{"compound": "VMoNb2O8", "space_group": "Pm", "method": "DFT (PBEsol)", "unit cell dimension a [angstrom]": 4.796, "b lattice parameter [angstrom]": 2.870, "lattice parameter c [angstrom]": 9.597, "D_calc [g/cm^3]": 5.792, "⟨dNN⟩ [angstrom]": 1.966, "lattice angle β of the conventional cell [°]": 90.60}
{"compound": "ordered W0.5Mo0.5N", "space_group": "Pmm2", "method": "vdW-DF-cx", "remark": "without LO-TO splitting", "highest Γ-point phonon frequency [cm⁻¹]": 588}